Compound  Symmetry  Theory  Remark  Result
orthorhombic Ag2 Au1 P1 S4  Fmm2, #42  r2SCAN  -  mean Bader atomic volume of silver 21.3 Å³; mean Bader atomic volume of gold 27.3 Å³; mean Bader atomic volume of phosphorus 11.2 Å³; mean Bader atomic volume of sulfur 24.3 Å³
rhombohedral Ba3 Pd2  R-3, #148  r2SCAN  -  compression modulus 21 GPa
tetragonal Cl2 Cs2 F2 Mn1  I4/mmm, #139  r2SCAN+U+rVV10  -  formation energy -2.5 eV per atom
VCrMnIr  F-43m  r2SCAN  -  net magnetic moment μ 0.7 Bohr magnetons per atom
Mg4SiTe6  Cc  r2SCAN+rVV10  -  formation energy -0.7 eV per atom
Fe2Mo3O12  P-1  r2SCAN+U  -  Bader partial charge averaged over Fe sites 2.02 e; Bader partial charge averaged over Mo sites 2.81 e; Bader partial charge averaged over O sites -1.04 e
rhombohedral Bi2 O6 Zn1 Zr1  R3, #146  r2SCAN  -  mean Bader atomic volume of bismuth 18.8 Å³; mean Bader atomic volume of zinc 9.5 Å³; mean Bader atomic volume of zirconium 10.3 Å³; mean Bader atomic volume of oxygen 13.5 Å³
orthorhombic Au1 Ba3  Pnma, #62  r2SCAN  elastically unstable  stiffness matrix element C44 -0.7 GPa; stiffness matrix element C55 9.9 GPa; stiffness matrix element C66 7.3 GPa
orthorhombic Ag1 Ca1 Pd1  Imma, #74  r2SCAN  -  spectral extent of optical hyperbolicity 0.00 eV; mean interband ε″ (800–2500 nm) 35
KAuTe3  C2/c  r2SCAN+rVV10  -  n-type DOS effective mass 1.9 m0; conduction band effective density of states Nc at 300 K 6.6e+19 cm^-3; ΔE to next CB 0.07 eV; hole effective mass mp* 0.41 m0; hole density-of-states effective mass 1.0 m0; effective density of states in the valence band at 300 K 2.5e+19 cm^-3
trigonal Ca1 O8 S2 Zn1  P-3, #147  r2SCAN shifted to the HSE06 gap  -  refractive index at 589 nm (E ⊥ c) 1.66; refractive index nc at 589 nm 1.67
monoclinic Br8 Ga2 Ru1  C2/m, #12  r2SCAN+rVV10  -  distance to the convex hull 26 meV/atom; cohesive energy (E_coh) 2.97 eV per atom; D_calc 4.57 g/cc
tetragonal As1 Ca1 Ge1  P4/nmm, #129  r2SCAN  -  electronic DOS at the Fermi energy 0.26 per eV per atom
tetragonal Ag3 Al4  I4mm, #107  r2SCAN  -  imaginary dielectric function ε2 (interband only) at 3 eV 11; imaginary dielectric function ε2 (interband only) at 5 eV 2.2
Ni10GeB3  Fm-3m  r2SCAN  -  number of 3d electrons per nickel atom in filled states 8.8; occupied Ni 3d band center relative to the Fermi level -2.19 eV; number of 4s electrons per germanium atom in filled states 1.5; occupied Ge 4s band center relative to the Fermi level -9.74 eV; number of 4p electrons per germanium atom in filled states 3.1; occupied Ge 4p band center relative to the Fermi level -4.62 eV
AgScSnSeS2  Cmcm  r2SCAN  -  r2SCAN Eg w/o SOC 0.94 eV
tetragonal Ba2 Cs1 H11 Mn2  I4/mmm, #139  r2SCAN  -  net magnetic moment μ 0.5 Bohr magnetons per atom
orthorhombic B10 Ca1 H4 Li4 O20  Pnc2, #30  r2SCAN  -  me* 0.82 m0
orthorhombic Ga9 La3 Zn2  Immm, #71  r2SCAN  -  average volume per atom 20 Å³ per atom
orthorhombic Cu3 In4 N5 Sr8  Immm, #71  r2SCAN  -  stiffness matrix element C11 99.8 GPa; stiffness matrix element C12 38.8 GPa; stiffness matrix element C13 26.7 GPa; stiffness matrix element C22 88.0 GPa; stiffness matrix element C23 34.9 GPa; stiffness matrix element C33 94.0 GPa
orthorhombic Al1 Ba2 Te5 Ti1  Cmc21, #36  r2SCAN+rVV10  -  nearest-neighbour bond length d(Al–Te) 2.56 Å; nearest-neighbour bond length d(Ti–Te) 2.73 Å; nearest-neighbour bond length d(Ba–Te) 3.44 Å
monoclinic Cs1 Ga1 H1 O10 P3  P2/c, #13  r2SCAN  -  me* 0.52 m0
monoclinic Ge1 Rh2 Zr2  C2/c, #15  r2SCAN  -  Bader partial charge averaged over Zr sites 1.60 e; Bader partial charge averaged over Rh sites -1.22 e; Bader partial charge averaged over Ge sites -0.76 e
tetragonal Ba1 Cu2 O2  I41/amd, #141  r2SCAN  -  shear modulus G 22.7 GPa; Young's modulus 61.9 GPa; Poisson's ratio σ 0.36; D_calc 5.98 g/cc; B 72.7 GPa; elastic anisotropy (universal index) 0.65
orthorhombic Na2 Si1 Zn1  Cmcm, #63  r2SCAN  -  resistivity–mean free path product along the worst axis 592 ×10⁻¹⁶ Ω m²
orthorhombic Ga2 S2 Se1  Imm2, #44  r2SCAN  -  average volume per atom 23 Å³ per atom
monoclinic Au3 Ga1 Sb1  P21/m, #11  r2SCAN  -  CIELAB lightness 83; CIELAB red-green coordinate a* 0.00; CIELAB b* 3; CIE 1976 a,b chroma 3
trigonal Bi1 Cl6 Tl1 Zn1  P-31c, #163  r2SCAN+rVV10  -  magnitude of e²qQ/h at the Cl site 17.8 MHz; Cl NQR frequency ν_NQR (highest line) 9.22 MHz
rhombohedral Bi1 Ce6 S12  R-3, #148  HSE06  -  calculated band gap 0.0 eV
trigonal As2 O8 Ta1 Tl1  P-3m1, #164  r2SCAN  -  in-plane (ab) hole effective mass 6.2 m0; hole effective mass along [001] 5.3 m0
C5H6AgClN4O6  P-1  r2SCAN+rVV10  -  nearest-neighbour bond length d(O–H) 0.97 Å; nearest-neighbour bond length d(C–H) 1.08 Å; nearest-neighbour bond length d(C–O) 1.30 Å; nearest-neighbour bond length d(C–N) 1.32 Å; nearest-neighbour bond length d(O–Cl) 1.45 Å; nearest-neighbour bond length d(Ag–N) 2.14 Å
Sc5TiC4  C2/m  r2SCAN  -  resistivity–mean free path product along the worst axis 101 ×10⁻¹⁶ Ω m²; degree of spin polarization of the current 13 %